{"compound": "Sr2MoO4", "space_group": "Pccn", "method": "r2SCAN+U", "density [g/cm³]": 5.49, "energy above competing phases [meV/atom]": -3}